## Ba$_{3}$ScTa$_{2}$O$_{9}$ [P$\bar{3}$m1, No. 164], neutral O self-interstitial ($\mathrm{O_{i}}$), cell size N$_{atoms}$ = 30
WC results
DOS within ~0.4 eV of E$_{F}$: 0.000 states/eV per atom